DFT results

Q: What does r²SCAN give for Zr$_{6}$AgGa in Pm$\bar{3}$?
A: The near-Fermi-level density of states (DOS, window half-width ≈ 0.2 eV) is 0.919 states/eV per atom.

Task: estimate the GGA-PBEsol result for perovskite KMgF$_{3}$.
Answer: bulk modulus B 73 GPa
Experimentally, it has a bulk modulus of 75.1 GPa (adiabatic).

Q: What does B1WC give for Ga$_{2}$S$_{2}$Te in Cc (ε = +3% along [100], all other strain components zero)?
A: The calculated band gap is 2.7 eV.

Q: What does GGA-PBEsol give for Nb$_{2}$WAu$_{2}$ in I4/mmm?
A: The in-plane ρλ product is 20.43 10⁻¹⁶ Ω m², the c-axis resistivity–mean free path product is 14.23 10⁻¹⁶ Ω m², the Poisson's ratio (Voigt–Reuss–Hill average) is 0.340, the longitudinal sound speed in the polycrystalline material is 4.659 km s⁻¹, the transverse acoustic velocity v$_{T}$ in polycrystalline form is 2.294 km s⁻¹ and the Θ$_{D}$ (elastic) is 299.4 K.

Q: What does GGA-PBEsol give for Nb$_{6}$RuIr in Pm$\bar{3}$?
A: The bulk modulus B is 234 GPa.

Task: estimate the HSE result for TaTiW$_{2}$ in P2/m.
Answer: near-Fermi-level density of states (DOS, window half-width ≈ 0.2 eV) 0.771 states/eV per atom and ⟨v$_{F}$⟩ 4.879 10⁵ m/s

Task: estimate the MACE-MPA-0 (machine-learned potential) result for TiNb2Mn in Immm.
Answer: ΔE$_{f}$ -0.1 eV atom⁻¹

Q: What does LDA give for SnNiSb in F$\bar{4}$3m (remark: without LO-TO splitting)?
A: The highest phonon wavenumber at q = 0 (without LO–TO splitting) is 142 cm-1.